First-principles data

Compound & Space group & System & Method & Remark & Substitution energy [eV] \\
\hline
Cu$_2$PS$_4$ & I$\bar{4}$2m & $\mathrm{Se_{P}}$ center, 1 of 8 replaced & HSE06 & doubtful: it relaxed to a cell whose proportions differ from the given one's by over 8% & 2.6 \\
ordered Zr$_{0.5}$Ti$_{0.5}$Te$_2$ & P2/m & $\mathrm{Cu_{Ti}}$ center, 1 of 4 replaced & PET-OMAD-S (machine-learned potential) & doubtful: it includes the strain energy of another functional's geometry & 3.0 \\
Y$_8$GeAs$_4$S$_3$ & R$\bar{3}$m & $\mathrm{Sn_{As}}$ center (site 2 of 2), 1 of 8 replaced & PET-OMat-S (machine-learned potential) & - & 2.3 \\
MgLaCuP2 & P3m1 & Sb substituting for Mg, 1 in 6 & PBEsol+D3 & doubtful: it includes the strain energy of another functional's geometry & 3.0 \\